Relaxed structures from a DFT study of Ga on Hf's site next to Ti on Hf's site in HfZrO4 (Pc)

They can include metastable forms and reference structures, such as a clean host or a free molecule. Learned potentials proposed many of the starting structures, and made any amorphous part.

A periodic cell (GaHf22O96TiZr24, charge -3, net moment 2 μB), relaxed in DD-r2SCAN (20.5% exact exchange):
144
Lattice="-5.2573 -10.0683 5.0593 -5.2122 5.0342 -10.1186 5.2723 -5.0342 -10.1186" pbc="T T T"
Zr -0.158 -1.273 -17.59
O -1.543 -5.067 -16.582
O -1.266 0.219 -16.427
O -0.653 -2.439 -16.002
Hf -2.428 -6.206 -15.182
Ga 0.314 -3.755 -15.053
Ti -2.347 -1.209 -15.105
O -1.096 -4.808 -14.046
O -3.778 -5.216 -13.907
O -3.861 -0.178 -13.901
O -1.156 0.255 -13.848
O -4.507 -7.893 -13.364
O 0.747 -2.858 -13.363
O -1.885 -7.171 -13.348
O -4.522 -2.882 -13.34
O -1.869 -2.146 -13.225
Zr -0.108 -6.16 -12.706
Zr -2.719 -3.833 -12.67
Zr -2.744 1.128 -12.685
Zr -2.742 -8.886 -12.638
Zr -5.36 -6.21 -12.629
Zr 2.502 -3.847 -12.65
Zr -0.141 -1.179 -12.644
O -3.964 -10.278 -11.363
O -1.36 -9.875 -11.37
O -3.984 -5.218 -11.368
O 1.253 -5.218 -11.378
O -1.352 -4.838 -11.419
O 3.877 -4.849 -11.376
O -3.981 -0.204 -11.358
O -1.375 0.198 -11.338
O -5.922 -2.184 -10.85
O -3.295 2.177 -10.853
O -3.312 -7.889 -10.826
O -5.911 -7.196 -10.799
O -0.683 -7.205 -10.839
O -3.285 -2.87 -10.79
O 1.941 -2.852 -10.83
O -0.658 -2.158 -10.761
Hf -2.422 -11.234 -10.11
Hf -5.062 -8.93 -10.114
Hf 0.209 -8.879 -10.111
Hf -2.412 -6.204 -10.137
Hf 2.834 -6.205 -10.126
Hf 0.22 -3.858 -10.111
Hf -5.036 -3.847 -10.109
Hf -2.412 -1.169 -10.098
Hf -5.025 1.173 -10.123
O -3.801 -10.246 -8.854
O -3.798 -5.227 -8.856
O 1.453 -5.224 -8.872
O 4.058 -4.88 -8.85
O -1.18 -4.842 -8.878
O -6.372 0.162 -8.901
O -1.176 -9.869 -8.85
O -6.409 -4.856 -8.848
O -3.781 -0.192 -8.821
O -1.169 0.182 -8.83
O 3.342 -7.235 -8.381
O -7.141 -2.207 -8.356
O -4.484 2.192 -8.377
O -1.904 -12.219 -8.299
O -4.53 -7.9 -8.289
O 0.69 -7.881 -8.332
O -7.161 -7.186 -8.29
O -1.926 -7.19 -8.317
O -4.538 -2.872 -8.3
O 0.728 -2.868 -8.308
O -1.908 -2.163 -8.282
Zr -0.136 -11.239 -7.577
Zr -2.764 -8.882 -7.579
Zr -5.389 -6.229 -7.578
Zr -0.129 -6.197 -7.583
Zr -2.776 -3.852 -7.594
Zr -7.991 -3.848 -7.574
Zr -0.132 -1.195 -7.57
Zr 2.475 -8.839 -7.495
Zr 2.512 -3.91 -7.539
Zr -5.39 -1.145 -7.54
Zr -2.8 1.191 -7.533
O 1.176 -5.15 -6.373
O -4.011 -10.252 -6.302
O 1.144 -10.284 -6.28
O -1.416 -9.884 -6.303
O -9.262 -5.236 -6.309
O -4.019 -5.215 -6.313
O -6.648 -4.871 -6.303
O -1.419 -4.844 -6.328
O -4.095 -0.111 -6.255
O -1.399 0.184 -6.304
O -0.714 -12.27 -5.756
O -3.336 -7.882 -5.764
O 1.853 -7.935 -5.786
O -0.731 -7.204 -5.779
O -8.581 -2.867 -5.776
O -3.337 -2.832 -5.78
O 1.933 -2.84 -5.757
O -5.966 -2.238 -5.767
O -0.704 -2.176 -5.761
O -5.934 -7.21 -5.736
O -3.294 2.189 -5.735
Hf 0.188 -8.874 -5.051
Hf -2.447 -6.197 -5.068
Hf -5.068 -3.871 -5.054
Hf 0.198 -3.881 -5.064
Hf -2.463 -1.149 -5.054
Hf 0.177 -13.958 -5.033
Hf -2.432 -11.248 -5.038
Hf -5.067 -8.912 -5.045
Hf -7.698 -6.225 -5.04
O -3.808 -10.248 -3.785
O -1.198 -9.895 -3.779
O -9.036 -5.194 -3.794
O -3.825 -5.227 -3.791
O -6.433 -4.843 -3.786
O -1.23 -4.829 -3.818
O -3.781 -0.185 -3.766
O -1.183 0.194 -3.798
O -1.919 -7.198 -3.269
O -4.542 -2.861 -3.262
O 0.708 -2.849 -3.266
O -1.928 -2.155 -3.257
O -1.919 -12.248 -3.225
O -4.54 -7.905 -3.234
O -7.16 -7.196 -3.222
Zr -0.141 -6.192 -2.555
Zr -2.764 -8.881 -2.517
Zr -5.392 -6.211 -2.517
Zr -2.775 -3.847 -2.532
Zr -0.145 -1.183 -2.536
O -4.015 -5.215 -1.251
O -1.393 -4.847 -1.284
O -4.023 -10.247 -1.249
O -1.401 -9.877 -1.244
O -0.718 -2.2 -0.753
O -3.334 -7.874 -0.713
O -5.944 -7.206 -0.699
O -3.338 -2.849 -0.73
Hf -2.44 -11.243 0.019
Hf -5.064 -8.889 0.006
Hf -2.43 -6.185 0.017
O -3.82 -10.237 1.264
O -3.817 -5.207 1.281
O -4.561 -7.901 1.811

A periodic cell (GaHf22O96TiZr24, charge -1), relaxed in r2SCAN:
144
Lattice="-5.2808 -10.1022 5.078 -5.2348 5.0511 -10.1561 5.2962 -5.0511 -10.1561" pbc="T T T"
Zr -0.092 -1.214 -17.718
O -1.545 -5.026 -16.6
O -1.401 0.128 -16.461
O -0.663 -2.299 -15.926
Hf -2.441 -6.231 -15.228
Hf -2.402 -1.227 -15.212
Ga 0.208 -3.774 -15.091
O -1.117 -4.822 -14.069
O -3.794 -5.222 -13.961
O -3.78 -0.192 -13.96
O -1.131 0.165 -13.952
O -4.52 -7.902 -13.454
O -1.897 -7.19 -13.397
O -4.53 -2.871 -13.422
O 0.738 -2.905 -13.425
O -1.902 -2.16 -13.388
Zr -2.758 -8.922 -12.659
Zr -5.379 -6.237 -12.683
Zr -0.107 -6.199 -12.737
Zr -2.742 -3.866 -12.704
Zr 2.519 -3.87 -12.69
Zr -0.089 -1.207 -12.698
Zr -2.735 1.171 -12.689
O -4.089 -10.187 -11.465
O -1.453 -9.983 -11.353
O -4.016 -5.223 -11.408
O 1.247 -5.237 -11.384
O -1.369 -4.859 -11.446
O 3.88 -4.882 -11.397
O -4.007 -0.194 -11.388
O -1.375 0.19 -11.398
O -3.338 -7.874 -10.866
O -5.972 -7.269 -10.892
O -0.7 -7.258 -10.89
O -3.313 -2.856 -10.858
O 1.925 -2.84 -10.895
O -5.958 -2.202 -10.895
O -0.688 -2.185 -10.86
O -3.315 2.196 -10.882
Hf -5.061 -8.939 -10.153
Hf -2.42 -6.217 -10.169
Hf 0.206 -3.87 -10.153
Ti -2.381 -11.334 -10.11
Hf 0.18 -8.925 -10.146
Hf 2.835 -6.236 -10.135
Hf -5.061 -3.858 -10.137
Hf -2.426 -1.166 -10.137
Hf -5.056 1.175 -10.149
O -3.745 -10.329 -8.956
O -1.156 -9.899 -8.857
O -3.808 -5.242 -8.883
O 1.462 -5.226 -8.875
O -6.43 -4.885 -8.881
O -1.178 -4.856 -8.902
O 4.103 -4.872 -8.86
O -6.42 0.188 -8.904
O -1.176 0.196 -8.868
O -3.795 -0.19 -8.821
O -1.924 -12.266 -8.422
O 0.699 -7.915 -8.354
O -7.168 -7.239 -8.351
O -1.926 -7.214 -8.351
O -7.159 -2.194 -8.373
O -4.532 2.197 -8.377
O -4.545 -7.956 -8.334
O 3.345 -7.228 -8.336
O -4.558 -2.862 -8.339
O 0.723 -2.87 -8.34
O -1.907 -2.172 -8.341
Zr -0.143 -11.281 -7.621
Zr -2.756 -8.94 -7.648
Zr 2.488 -8.925 -7.608
Zr -5.388 -6.248 -7.606
Zr -0.142 -6.227 -7.616
Zr -8.021 -3.86 -7.612
Zr -2.788 -3.851 -7.62
Zr 2.507 -3.879 -7.594
Zr -0.144 -1.184 -7.602
Zr -2.796 1.227 -7.569
Zr -5.404 -1.13 -7.533
O -4.033 -10.283 -6.354
O 1.146 -10.278 -6.321
O -1.431 -9.922 -6.321
O -9.297 -5.245 -6.332
O -4.031 -5.215 -6.327
O 1.215 -5.236 -6.326
O -6.663 -4.871 -6.321
O -1.415 -4.848 -6.336
O -1.444 0.2 -6.309
O -4.164 0.061 -6.22
O -0.741 -12.327 -5.825
O -3.347 -7.902 -5.796
O 1.906 -7.918 -5.788
O -5.966 -7.242 -5.791
O -0.719 -7.239 -5.803
O -8.622 -2.858 -5.816
O 1.921 -2.853 -5.789
O -3.378 -2.778 -5.834
O -5.984 -2.216 -5.77
O -0.712 -2.182 -5.78
O -3.253 2.453 -5.811
Hf 0.185 -13.991 -5.071
Hf -2.45 -11.282 -5.071
Hf -5.079 -8.927 -5.075
Hf 0.16 -8.922 -5.072
Hf -7.715 -6.227 -5.067
Hf -2.454 -6.226 -5.081
Hf -5.085 -3.876 -5.06
Hf 0.182 -3.871 -5.075
Hf -2.471 -1.148 -5.039
O -3.826 -10.283 -3.813
O -1.193 -9.924 -3.799
O -9.076 -5.228 -3.815
O -3.821 -5.237 -3.804
O -1.187 -4.87 -3.812
O -6.455 -4.848 -3.776
O -1.176 0.189 -3.791
O -3.776 -0.224 -3.731
O -1.931 -12.285 -3.271
O -4.569 -7.926 -3.25
O -7.187 -7.228 -3.278
O -1.928 -7.229 -3.276
O -4.554 -2.876 -3.266
O 0.712 -2.888 -3.26
O -1.915 -2.19 -3.275
Zr -2.787 -8.913 -2.529
Zr -5.437 -6.24 -2.499
Zr -0.146 -6.231 -2.537
Zr -2.788 -3.868 -2.523
Zr -0.142 -1.195 -2.528
O -4.06 -10.279 -1.252
O -4.062 -5.221 -1.252
O -1.41 -4.872 -1.261
O -1.421 -9.92 -1.247
O -3.356 -7.9 -0.715
O -5.971 -7.221 -0.667
O -3.352 -2.86 -0.704
O -0.724 -2.21 -0.719
Hf -2.458 -11.278 0.006
Hf -5.094 -8.915 0.018
Hf -2.446 -6.226 0.014
O -3.829 -10.29 1.272
O -3.833 -5.246 1.273
O -4.576 -7.934 1.815

A periodic cell (GaHf22O96TiZr24, charge -2, net moment 1 μB), relaxed in r2SCAN:
144
Lattice="-5.2808 -10.1022 5.078 -5.2348 5.0511 -10.1561 5.2962 -5.0511 -10.1561" pbc="T T T"
Zr -0.129 -1.261 -17.682
O -1.54 -5.059 -16.628
O -1.377 0.099 -16.436
O -0.685 -2.37 -15.987
Hf -2.429 -6.225 -15.241
Ga 0.307 -3.759 -15.112
Ti -2.318 -1.263 -15.133
O -1.099 -4.816 -14.09
O -3.779 -5.231 -13.958
O -3.809 -0.215 -13.981
O -1.154 0.212 -13.92
O -4.521 -7.916 -13.424
O -1.89 -7.191 -13.402
O -4.539 -2.896 -13.391
O 0.741 -2.872 -13.401
O -1.904 -2.138 -13.397
Zr -0.101 -6.183 -12.752
Zr -2.75 -8.906 -12.685
Zr -5.384 -6.232 -12.688
Zr -2.729 -3.862 -12.722
Zr 2.521 -3.863 -12.688
Zr -0.115 -1.181 -12.687
Zr -2.752 1.138 -12.728
O -1.366 -4.859 -11.46
O -4.017 -10.282 -11.404
O -1.381 -9.912 -11.406
O -4.006 -5.235 -11.413
O 1.255 -5.237 -11.406
O 3.891 -4.866 -11.397
O -4.003 -0.202 -11.407
O -1.385 0.191 -11.388
O -3.332 -7.908 -10.861
O -5.961 -7.268 -10.877
O -0.687 -7.237 -10.878
O -3.303 -2.866 -10.861
O 1.944 -2.851 -10.871
O -5.954 -2.198 -10.894
O -0.687 -2.189 -10.853
O -3.314 2.187 -10.885
Hf -2.42 -6.227 -10.176
Hf 2.846 -6.229 -10.151
Hf -5.055 -3.859 -10.151
Hf 0.22 -3.871 -10.154
Hf -5.051 1.171 -10.165
Hf -2.433 -11.272 -10.146
Hf -5.088 -8.955 -10.147
Hf 0.207 -8.909 -10.147
Hf -2.425 -1.173 -10.138
O -3.809 -10.287 -8.882
O -1.173 -9.902 -8.879
O -3.809 -5.246 -8.891
O 1.469 -5.235 -8.897
O -6.43 -4.878 -8.886
O -1.177 -4.857 -8.912
O -3.797 -0.195 -8.856
O -6.412 0.178 -8.924
O -1.168 0.18 -8.866
O 4.1 -4.88 -8.85
O 0.694 -7.912 -8.353
O 3.351 -7.238 -8.379
O -7.172 -2.208 -8.386
O -4.532 2.184 -8.388
O -1.913 -12.263 -8.338
O -4.561 -7.937 -8.335
O -7.186 -7.227 -8.338
O -1.937 -7.213 -8.349
O -4.556 -2.876 -8.344
O 0.728 -2.875 -8.347
O -1.913 -2.175 -8.332
Zr -0.134 -11.275 -7.603
Zr -2.769 -8.909 -7.608
Zr -5.407 -6.247 -7.608
Zr -0.129 -6.215 -7.615
Zr -8.025 -3.86 -7.607
Zr -2.786 -3.863 -7.625
Zr 2.516 -3.915 -7.565
Zr -0.132 -1.199 -7.597
Zr -5.41 -1.145 -7.568
Zr -2.811 1.194 -7.562
Zr 2.492 -8.881 -7.549
O 1.176 -5.175 -6.384
O -4.037 -10.286 -6.322
O 1.154 -10.272 -6.303
O -1.426 -9.916 -6.323
O -9.304 -5.25 -6.325
O -4.041 -5.23 -6.333
O -6.678 -4.885 -6.327
O -1.43 -4.86 -6.346
O -4.123 -0.1 -6.268
O -1.418 0.182 -6.319
O -0.714 -12.309 -5.78
O -3.353 -7.901 -5.792
O 1.907 -7.89 -5.784
O -5.966 -7.242 -5.766
O -0.729 -7.233 -5.802
O -8.623 -2.861 -5.805
O -3.356 -2.831 -5.808
O 1.931 -2.848 -5.779
O -5.991 -2.242 -5.788
O -0.709 -2.193 -5.783
O -3.34 2.223 -5.773
Hf 0.184 -13.999 -5.056
Hf -2.44 -11.283 -5.058
Hf -5.088 -8.936 -5.063
Hf 0.19 -8.889 -5.068
Hf -7.727 -6.243 -5.063
Hf -2.457 -6.219 -5.086
Hf -5.087 -3.88 -5.073
Hf 0.196 -3.895 -5.086
Hf -2.474 -1.156 -5.067
O -3.815 -10.281 -3.798
O -1.187 -9.919 -3.8
O -9.073 -5.222 -3.801
O -3.828 -5.243 -3.803
O -6.455 -4.857 -3.8
O -1.208 -4.857 -3.826
O -3.787 -0.189 -3.768
O -1.178 0.19 -3.801
O -4.563 -7.929 -3.252
O -1.927 -7.226 -3.284
O -4.559 -2.872 -3.273
O 0.706 -2.889 -3.265
O -1.931 -2.17 -3.267
O -1.931 -12.286 -3.246
O -7.201 -7.222 -3.24
Zr -0.138 -6.223 -2.562
Zr -2.776 -8.91 -2.525
Zr -5.418 -6.233 -2.527
Zr -2.784 -3.862 -2.536
Zr -0.142 -1.195 -2.539
O -1.403 -4.867 -1.279
O -4.048 -10.282 -1.246
O -1.41 -9.922 -1.248
O -4.044 -5.231 -1.249
O -3.353 -7.9 -0.714
O -5.982 -7.242 -0.705
O -3.349 -2.855 -0.719
O -0.721 -2.208 -0.736
Hf -2.455 -11.28 0.012
Hf -5.09 -8.921 0.01
Hf -2.445 -6.211 0.015
O -3.832 -10.286 1.274
O -3.831 -5.231 1.289
O -4.583 -7.928 1.815

A periodic cell (GaHf22O96TiZr24, charge -3, net moment 2 μB), relaxed in r2SCAN:
144
Lattice="-5.2808 -10.1022 5.078 -5.2348 5.0511 -10.1561 5.2962 -5.0511 -10.1561" pbc="T T T"
Zr -0.16 -1.278 -17.656
O -1.551 -5.086 -16.638
O -1.284 0.212 -16.465
O -0.677 -2.442 -16.053
Hf -2.439 -6.23 -15.237
Ti -2.328 -1.218 -15.156
Ga 0.316 -3.77 -15.111
O -1.097 -4.826 -14.097
O -3.787 -5.235 -13.955
O -3.86 -0.201 -13.968
O -1.169 0.266 -13.9
O -4.53 -7.921 -13.416
O -1.894 -7.196 -13.397
O -4.549 -2.897 -13.385
O 0.751 -2.874 -13.409
O -1.884 -2.149 -13.317
Zr -0.106 -6.183 -12.754
Zr -2.753 -8.917 -12.687
Zr -5.382 -6.23 -12.678
Zr 2.517 -3.86 -12.697
Zr -2.729 -3.845 -12.722
Zr -0.142 -1.183 -12.699
Zr -2.758 1.129 -12.737
O -1.361 -4.856 -11.46
O -3.987 -10.309 -11.403
O -1.369 -9.907 -11.407
O -4.004 -5.235 -11.406
O 1.257 -5.237 -11.416
O 3.893 -4.864 -11.411
O -4.001 -0.203 -11.4
O -1.382 0.199 -11.378
O -3.328 -7.911 -10.865
O -0.686 -7.233 -10.873
O 1.949 -2.859 -10.868
O -5.95 -2.194 -10.888
O -3.31 2.188 -10.891
O -5.938 -7.226 -10.84
O -3.301 -2.872 -10.835
O -0.671 -2.176 -10.814
Hf -2.432 -11.27 -10.15
Hf -5.081 -8.96 -10.153
Hf -2.422 -6.225 -10.178
Hf 2.848 -6.227 -10.167
Hf -5.057 -3.859 -10.15
Hf 0.221 -3.87 -10.154
Hf -5.047 1.177 -10.162
Hf 0.213 -8.909 -10.147
Hf -2.42 -1.173 -10.138
O -3.814 -10.282 -8.887
O -1.176 -9.899 -8.881
O -3.81 -5.248 -8.889
O 1.463 -5.244 -8.906
O -6.432 -4.869 -8.881
O -1.181 -4.854 -8.913
O 4.081 -4.893 -8.875
O -3.791 -0.197 -8.854
O -6.395 0.164 -8.93
O -1.167 0.184 -8.862
O 0.691 -7.91 -8.356
O 3.352 -7.259 -8.418
O -7.175 -2.212 -8.386
O -4.512 2.194 -8.406
O -1.914 -12.257 -8.331
O -4.555 -7.93 -8.32
O -7.197 -7.205 -8.32
O -1.938 -7.211 -8.347
O -4.56 -2.883 -8.334
O 0.729 -2.88 -8.341
O -1.917 -2.169 -8.317
Zr -0.133 -11.273 -7.605
Zr -2.775 -8.911 -7.608
Zr -5.412 -6.25 -7.609
Zr -0.129 -6.214 -7.618
Zr -8.026 -3.862 -7.606
Zr -2.787 -3.865 -7.627
Zr 2.524 -3.923 -7.571
Zr -0.13 -1.2 -7.599
Zr -5.411 -1.149 -7.569
Zr -2.811 1.197 -7.565
Zr 2.49 -8.861 -7.516
O 1.186 -5.175 -6.392
O -4.031 -10.288 -6.323
O 1.147 -10.304 -6.295
O -1.425 -9.916 -6.323
O -9.306 -5.254 -6.33
O -4.038 -5.232 -6.333
O -6.68 -4.886 -6.323
O -1.425 -4.858 -6.349
O -4.118 -0.108 -6.274
O -1.411 0.184 -6.323
O -0.716 -12.312 -5.775
O -3.35 -7.905 -5.784
O 1.876 -7.935 -5.782
O -5.96 -7.237 -5.756
O -0.731 -7.229 -5.799
O -8.622 -2.871 -5.799
O -3.353 -2.837 -5.803
O 1.94 -2.847 -5.778
O -5.992 -2.248 -5.784
O -0.706 -2.189 -5.781
O -3.318 2.208 -5.763
Hf 0.179 -14.006 -5.054
Hf -2.441 -11.285 -5.059
Hf -5.088 -8.943 -5.068
Hf 0.189 -8.897 -5.066
Hf -7.731 -6.246 -5.062
Hf -2.456 -6.218 -5.089
Hf -5.088 -3.884 -5.074
Hf 0.201 -3.897 -5.088
Hf -2.471 -1.155 -5.075
O -3.819 -10.284 -3.798
O -1.197 -9.925 -3.794
O -9.071 -5.213 -3.81
O -3.834 -5.247 -3.803
O -6.455 -4.857 -3.799
O -1.226 -4.845 -3.832
O -3.79 -0.194 -3.777
O -1.182 0.196 -3.81
O -1.931 -7.222 -3.284
O -4.564 -2.875 -3.274
O 0.707 -2.87 -3.281
O -1.937 -2.163 -3.27
O -1.932 -12.287 -3.237
O -4.564 -7.933 -3.247
O -7.196 -7.217 -3.236
Zr -0.141 -6.214 -2.566
Zr -2.776 -8.91 -2.527
Zr -5.414 -6.232 -2.529
Zr -2.786 -3.861 -2.542
Zr -0.143 -1.19 -2.549
O -1.404 -4.863 -1.283
O -4.045 -10.281 -1.25
O -1.411 -9.91 -1.245
O -4.038 -5.233 -1.248
O -0.721 -2.211 -0.755
O -3.35 -7.896 -0.713
O -5.975 -7.236 -0.702
O -3.354 -2.855 -0.731
Hf -2.448 -11.282 0.017
Hf -5.086 -8.919 0.005
Hf -2.441 -6.204 0.019
O -3.833 -10.275 1.269
O -3.827 -5.225 1.294
O -4.584 -7.927 1.815
